DFT results

1. I2Si (R-3m): r2SCAN+D4 mean electron effective mass 0.36 m_e
2. Cd2S4Si (I-4): r2SCAN meta-GGA mean electron effective mass 0.28 m_e
3. NaCdAs (Pca21): r2SCAN meta-GGA mean electron effective mass 0.11 m_e
4. CdGeTe4Tl2 (I-42m): r2SCAN+rVV10 mean electron effective mass 0.24 m_e
5. IOY (P4/nmm): r2SCAN meta-GGA mean electron effective mass 1.70 m_e
6. Cs2Se (Pnma): r2SCAN+rVV10 mean electron effective mass 0.31 m_e
7. CuInTe2 (I-42d): r2SCAN meta-GGA mean electron effective mass 0.07 m_e; vs observed: electron mass 0.155 m_e (density-of-states, n-type, carrier concentration vs temperature)
8. Mg2NiH4 (C2/c): HSE06 with spin-orbit coupling where it matters mean electron effective mass 0.67 m_e
9. Ba2F2Mn2OSe2 (I4/mmm): r2SCAN meta-GGA mean electron effective mass 1.05 m_e
10. Al2CsLiSb2 (P3m1): r2SCAN meta-GGA mean electron effective mass 0.36 m_e
11. AgIIn2Te3 (P1): r2SCAN+rVV10 mean electron effective mass 0.19 m_e
12. Al2KLiSb2 (P-6m2): r2SCAN+rVV10 mean electron effective mass 0.44 m_e
13. AsSi (P6_3/mmc): r2SCAN+rVV10 mean electron effective mass 0.33 m_e
14. AsKMn (P4/nmm): r2SCAN+rVV10 mean electron effective mass 1.39 m_e
15. LiGaSeS (Cc): r2SCAN meta-GGA mean electron effective mass 0.35 m_e
16. PtSSn (Pca2_1): r2SCAN+rVV10 mean electron effective mass 0.25 m_e